Within transition-state theory on HSE06-D3(BJ)//r2SCAN+rVV10, the reaction Si(nPr)(OMe)3 → Si(nPr)(OMe)2* + OMe* (with further changes of bonds; Si(nPr)(OMe)3 = trimethoxy(propyl)silane) on amorphous HfO2 with 6.7 OH per nm² (1.19 nm² cell, gas at 10 Pa) (remark: r2SCAN+rVV10 missed its lab check on sticking probabilities; a lower path may exist; one patch of a glass that a learned potential made; with estimated vibrations) is found to have a log10(k/s⁻¹) from the adsorbed state at 250 °C of 2.3.
Rh_2 cluster on Si(100)-(2×1) with H on both dimer atoms, one apiece (lowest-energy configuration found, surface reaction allowed) was studied in r2SCAN+rVV10 (remark: this method missed its lab check; an atom lies within the surface; it reacts with the surface, and a lower structure may well be missing), where its energy per atom to break the cluster up completely into isolated adatoms on the surface equals 0.33 eV, its formation energy per metal atom (reference: bulk metal) equals 0.69 eV and its Eb/n relative to isolated gas-phase atoms (positive = bound) equals 5.10 eV.
The four-layer ABAB-stacked (hexagonal) inclusion on (111) in BP (boron phosphide) (F4̄3m, cubic) (both interfaces combined) was studied in LDA on r2SCAN geometries (remark: not checked against measurements), where its fault energy per unit area equals 122 mJ/m².
A Zn atom (bonded to 4 O; 2.51 Å from the defect) at interstitial H (charge -1; as a hydroxyl; nearest metals Ga at 2.4 Å, Zn at 2.5 Å, Zn at 2.6 Å, In at 2.7 Å and In at 2.8 Å) in amorphous InGaZnO₄ generated with a cooling rate of 3 K/ps was studied in HSE06 on r2SCAN geometries (remark: such values missed their lab check; a learned potential made the glass; metals trap two of the electrons, and in HSE06 such forms are almost never as stable as charge +1; includes a lasting rearrangement of the glass), where its C_Q(⁶⁷Zn) equals 18.9 MHz.
Within DFT-r2SCAN, a Zn atom (bonded to 5 O at 1.97 to 2.19 Å) in amorphous oxide with a metal composition of In:Ga:Zn = 2:2:1 (quenched sample no. 6, free of defects) (remark: such values missed their lab check; a learned potential made the glass) is found to have a C_Q(⁶⁷Zn) of -9.5 MHz and an electric field gradient asymmetry parameter of 0.83.
An N atom (in C2H6N; bonded to 2 C, and to 2 Al of the surface) of the adsorbed product of the step SiMe3* → SiMe2* + Me* (earlier: SiMe3(NMe2) dissociates at its bond to NMe2) on clean Al(111) surface (surface coverage 0.91 nm⁻²) was studied in RPBE ΔSCF on r2SCAN+rVV10 geometries (remark: not checked against measurements; the product may have lower forms), where its N 1s core-level shift vs. N bound to 2 C and Si in gas-phase DMATMS after adding the work function of the adsorbate-free surface equals -0.88 eV.
Within r2SCAN on r2SCAN+rVV10 geometries, a surface Al atom (bonded to H and 3 O; 0.3 Å above the adsorbate-free surface's top heavy atom) beside intact adsorbed trisilylamine on bare (0001) surface of α-Al₂O₃ (surface coverage 0.73 nm⁻²) (remark: at best metastable, as a reacted form is lower) is found to have a Bader effective charge of aluminum in the ground state of 2.44 e and a final-state partial charge on Al from Bader analysis, including the charge of the core hole of 2.81 e.
the reaction Hacac* → acac* + H* on Si-terminated IrSi(011) (axes b < a < c) (Hacac: acetylacetone (enol), acac: acetylacetonate) was studied in rev-vdW-DF2, where its breaking O-H bond distance at the TS equals 1.26 Å, its rigid-slab imaginary frequency at the first-order saddle point, given as a positive number equals 813 1/cm, its net Bader charge of the adsorbate at the transition state equals -1.10 e and its ZPE correction to the forward barrier equals -0.17 eV.